Calculated properties

Compound  Case  Functional  Remark  Result
solid Fe(C7H5Cl2)(C5H5) (C7H5Cl2 has SMILES ClC(Cl)=C[c-]1cccc1)  molecular crystal, space group P21/c, Z = 4 in the primitive cell  PBE0-D4//rev-vdW-DF2  the same calculation in rev-vdW-DF2 missed its lab check on differences between like compounds  static sublimation energy (no vibrations) 96.7 kJ/mol; sublimation enthalpy at 298 K 91.5 kJ/mol; D4 dispersion part of the static sublimation energy 104.0 kJ/mol
amorphous InGaZnO_x (In/Ga/Zn molar ratio 1/3/2)  Ga atom (bonded to 4 O at 1.81 to 1.88 Å) (the highest in coupling of 3 such), defect-free, melt-quenched sample 6  HSE06 on r2SCAN geometries  such values missed their lab check; a learned potential made the glass  quadrupole coupling C_Q of ⁷¹Ga 20.0 MHz